Task: estimate the rev-vdW-DF2 with HSE06 band edges result for Al_Ce in ceria (cerium dioxide) (chemical potentials referenced to the elemental phases) (remark: not checked against measurements).
Answer: formation energy with the Fermi level at midgap 5.35 eV and equilibrium charge state for a mid-gap Fermi level -1 e

Task: estimate the r2SCAN with HSE06 band edges result for Cr_Cd in zinc-blende cadmium sulphide [F-43m] (chemical potentials referenced to the elemental phases) (remark: not checked against measurements).
Answer: formation energy with the Fermi level at midgap 0.49 eV and equilibrium charge state for a mid-gap Fermi level 1 e

Q: What does rev-vdW-DF2 with HSE06 band edges give for Zr on C's site in 3C-SiC [F-43m] (with the pure elements as reservoirs) (remark: not converged with the cell's size; not checked against measurements)?
A: The formation energy with the Fermi level at midgap is 8.00 eV and the equilibrium charge state for a mid-gap Fermi level is 2 e.

Q: What does r2SCAN with HSE06 band edges give for Cr on Ga's site in zinc-blende GaAs [F-43m] (with the pure elements as reservoirs) (remark: not checked against measurements)?
A: The formation energy with the Fermi level at midgap is 1.53 eV and the equilibrium charge state for a mid-gap Fermi level is 0.00 e.

Q: What does r2SCAN with HSE06 band edges give for indium-site vanadium in rhombohedral ZnInGaO4 (indium gallium zinc oxide) [R3m] (chemical potentials referenced to the elemental phases) (remark: not checked against measurements)?
A: The formation energy with the Fermi level at midgap is -2.31 eV and the equilibrium charge state for a mid-gap Fermi level is 1 e.

Q: What does r2SCAN with HSE06 band edges give for W_Ta in orthorhombic Ta3N5 (tantalum(V) nitride) [Cmcm] (8f Wyckoff site, 6 N neighbours at a mean 2.09 Å, elemental reservoirs) (remark: not checked against measurements)?
A: The formation energy with the Fermi level at midgap is 1.80 eV and the equilibrium charge state for a mid-gap Fermi level is 1 e.

Task: estimate the r2SCAN with HSE06 band edges result for Ru on Nb's site in ferroelectric LiNbO3 [R3c] (with the pure elements as reservoirs) (remark: not checked against measurements).
Answer: formation energy with the Fermi level at midgap 6.93 eV and equilibrium charge state for a mid-gap Fermi level 0.00 e

Task: estimate the HSE result for Ca on Al's site in InAl7N8 [Cm] (an ordered alloy, on the 2a site with 4 N neighbours at a mean 1.91 Å, with the pure elements as reservoirs) (remark: not checked against measurements).
Answer: formation energy with the Fermi level at midgap 2.84 eV, equilibrium charge state for a mid-gap Fermi level -1 e, defect formation energy of the 0 charge state for EF at the valence band edge 4.26 eV and defect formation energy of the -1 charge state for EF at the valence band edge 5.11 eV

Task: estimate the r2SCAN with HSE06 band edges result for N_F in cubic calcium fluoride (chemical potentials referenced to the elemental phases) (remark: not checked against measurements).
Answer: formation energy with the Fermi level at midgap 8.82 eV and equilibrium charge state for a mid-gap Fermi level 0.00 e

Task: estimate the rev-vdW-DF2 with HSE06 band edges result for Cd_Bi in Aurivillius-phase SBT [Cmc2_1] (chemical potentials referenced to the elemental phases) (remark: not checked against measurements).
Answer: formation energy with the Fermi level at midgap 1.37 eV and equilibrium charge state for a mid-gap Fermi level -1 e

Task: estimate the r2SCAN with HSE06 band edges result for C_Al in α-aluminium fluoride [R-3c] (chemical potentials referenced to the elemental phases) (remark: not checked against measurements).
Answer: formation energy with the Fermi level at midgap 13.81 eV and equilibrium charge state for a mid-gap Fermi level 1 e

Task: estimate the r2SCAN with HSE06 band edges result for Ti_Al in YAG (yttrium aluminum garnet) [Ia-3d] (Wyckoff 16a site with 6 O neighbours, mean distance 1.92 Å, chemical potentials set to the elemental phases) (remark: not checked against measurements).
Answer: formation energy with the Fermi level at midgap -0.64 eV and equilibrium charge state for a mid-gap Fermi level 1 e